Task: estimate the r²SCAN result for Au3CuY3CaSi4 (Cmcm, #63).
Answer: incompressibility 94 GPa